Simulation summary

Nb$_{3}$Ru$_{2}$Mo$_{2}$ in R$\bar{3}$m was studied in HSE06 hybrid DFT, where its ΔH$_{f}$ equals -0.03 eV atom⁻¹.

Within HSE06 hybrid DFT, Ta$_{2}$V in P4/nmm is found to have a ΔH$_{f}$ of 0.03 eV atom⁻¹.